PBE0-D3(BJ)//ωB97X-D3(BJ) predicts that the gas-phase DEA reaction SiH2BrI + e⁻ → SiH2I + Br⁻ (remark: not checked against measurements) has a thermodynamic threshold (T = 0 K) of 0.53 eV.